nickel monoaluminide (NiAl) (space group R3̄m); LDA (VWN); DOS near EF (about ±0.2 eV) 0.388 states/eV per atom; mean carrier speed at the Fermi energy 6.496 10⁵ m/s
Pt2Mo-type VNi2 (space group Immm), (001) surface, 7.5 Å film; revPBE; DOS near EF (about ±0.2 eV) 1.421 states/eV per atom
Au₄Ti(001) slab (space group I4/m), t_film = 5.9 Å; PBE; DOS near EF (about ±0.2 eV) 0.911 states/eV per atom
Ag2Al3 (space group C2/m), (001) surface, 5.0 Å film; PBE; DOS near EF (about ±0.2 eV) 0.442 states/eV per atom
LaRuSi₃(100) slab (space group I4mm), t_film = 8.5 Å; PBEsol; DOS near EF (about ±0.2 eV) 0.462 states/eV per atom
CoNi₃(100) slab (space group I4/mmm), t_film = 3.5 Å; PBEsol; DOS near EF (about ±0.2 eV) 1.521 states/eV per atom; electron spin polarization in an energy window around EF -77.99 %; largest single-site spin moment (m_max) 1.884 μB
GeMoSi(110) slab (space group I4mm), t_film = 11.6 Å; r²SCAN; DOS near EF (about ±0.2 eV) 0.472 states/eV per atom
FeNi₃(100) slab (space group I4/mmm), t_film = 7.0 Å; r²SCAN; DOS near EF (about ±0.2 eV) 0.852 states/eV per atom; electron spin polarization in an energy window around EF -66.51 %; largest single-site spin moment (m_max) 3.218 μB